Calculated properties

With SevenNet-l3i5 (machine-learned potential), we obtain for the Hf5Sb2Sn(1 0 1) surface (space group I4/mcm) (thickness t = 5.0 Å) a specific surface energy of 0.8 J/m2.

Calculations on cadmium substituting for magnesium (CdMg) in AlMg2Y3 (space group P-3m1) (substitution level 1/12) with r2SCAN+D3(BJ)-ATM yield a substitution energy E_sub of -0.6 eV.

With r2SCAN+rVV10, we obtain for the (11-20) surface of FeNi6 (space group R-3) (9.8 Å film) (remark: doubtful: it includes the strain energy of another functional's geometry) a specific surface energy of 3.0 J/m2.

With OFR2, we obtain for AuCuSr2 (space group P2_1/m) (remark: doubtful: it includes the strain energy of another functional's geometry) a formation energy per atom of -0.4 eV/atom.

Calculations on a neutral sodium antisite on the titanium site (NaTi) in Cl6NaTi2 (space group P-31m) (27-atom supercell) with DFT-r2SCAN yield a net spin magnetic moment per cell of 6 Bohr magnetons and a largest atomic spin magnetic moment of 1.108 Bohr magnetons.

Calculations on Mg2HfO4 (space group C2/m) with DFT-PBEsol yield a formation energy per atom of -3.0 eV/atom.

With DFT-PBEsol, we obtain for Mg6Sn3Sr2 (space group P-62m) (remark: without LO-TO splitting) a highest optical phonon frequency at Γ of 283 cm⁻¹.

Calculations on hafnium substituting for niobium (Hf_Nb) (site 1 of 5) in C3N5Nb5V3 (space group P3m1) (doped with 5% hafnium) with DFT (LDA) yield an electronic density of states near the Fermi level (within about 0.4 eV) of 0.545 states/eV per atom.

With r2SCAN+D3(BJ), we obtain for S3Se3Sn2Zr (space group P3m1) a calculated widest DOS gap near the Fermi level E_F of 0.781 eV and a calculated E_LUMO − E_HOMO of 0.781 eV.

With DFT-PBEsol, we obtain for Ag2BaGe2 (space group Fmmm) a θ_D^el of 259.0 K.

With DFT-r2SCAN, we obtain for Ge8SiSn5 (space group Cm) a formation energy per atom of 0.1 eV/atom.

With DFT-HSE06, we obtain for the BaIrP(0 1 0) surface (space group Cmce) (thickness t = 7.7 Å) (remark: doubtful: it includes the strain energy of another functional's geometry) a specific surface energy of 1.4 J/m2.

With DFT-r2SCAN, we obtain for a (100) film of Cu2Si2Yb (around 8 angstroms thick, outermost copper swapped out for platinum) a work function Φ of 4.4 eV.

Calculations on the BiCaPd(1 0 0) surface (space group Pnma) (thickness t = 11.1 Å) with DFT-r2SCAN (remark: doubtful: the cells may differ in a second way, such as a distortion that only some of them made, so their differences needn't come from the stated change) yield an electronic density of states near the Fermi level (within about 0.2 eV) of 0.458 states/eV per atom.

With DFT-HSE06, we obtain for Mn substituting for Nb in monoclinic AlNbO4 (space group C2/m) (1 in 6) a cell parameter a of 12.03 Å, a b-axis lattice constant of 3.746 Å, a c-axis lattice parameter of 6.424 Å, an average bond length at the dopant site (6 nearest neighbors) of 1.893 Å and a relative change in volume per atom of -1.503 %.

Calculations on the Li2RaSe4Sn(1 0 0) surface (space group I-42m) (thickness t = 10.7 Å) with DFT-HSE06 yield an avg. NN distance r_NN of 2.644 Å, a distance between the top and bottom atomic planes of the slab of 10.16 Å and a shortest interatomic distance of 2.504 Å.

Calculations on a neutral hafnium interstitial (Hf_i) in Ba3Hf2O9V (space group P-3m1) (30-atom supercell) with DFT-r2SCAN yield a maximum host-atom displacement of 0.982 Å.

Calculations on the In2PSb(0 0 1) surface (space group P2_1/m) (thickness t = 10.8 Å) with WC yield a work function Φ of 4.0 eV.

With DFT-HSE06, we obtain for strontium substituting for niobium (SrNb) (site 1 of 3) in Nb5Si3 (space group Fmmm) (substitution level 1/20) an electronic density of states near the Fermi level (within about 0.4 eV) of 0.305 states/eV per atom.

Calculations on a neutral hydrogen interstitial (H_i) in Ge5HfN8 (space group R-3m) (28-atom supercell, referenced to the pure elements) with AM05 (remark: doubtful: it includes the strain energy of another functional's geometry) yield a formation energy of 1.0 eV.

With DFT-PBEsol, we obtain for nitrogen substituting for oxygen (NO) (3-fold site) in AgO3Pd (space group Cmmm) (substitution level 1/18) an electronic density of states near the Fermi level (within about 0.4 eV) of 0.365 states/eV per atom.

With DFT-PBEsol, we obtain for Cs2O8Se2Sr (space group R-3m) (remark: doubtful) a harmonic average of the effective mass of holes over crystal directions of 7.928 m_e.

With optPBE-vdW, we obtain for a neutral niobium antisite on the rhodium site (NbRh) in Nb3Rh (space group Fm-3m) (32-atom supercell) an electronic density of states near the Fermi level (within about 0.4 eV) of 0.757 states/eV per atom.

With DFT-r2SCAN, we obtain for a neutral Pt interstitial in RhPt2Zn4 (space group I4/mmm) (28-atom cell) an electronic density of states near the Fermi level (within about 0.4 eV) of 0.257 states/eV per atom.